ordered In₀.₂Ga₀.₆Al₀.₂N [Imm2, #44] by r2SCAN meta-GGA → reciprocal of the direction-averaged inverse hole effective mass 0.445 m_0
LiYTe₂ [I4₁/amd, #141] by r2SCAN+D3(BJ)-ATM → reciprocal of the direction-averaged inverse hole effective mass 0.343 m_0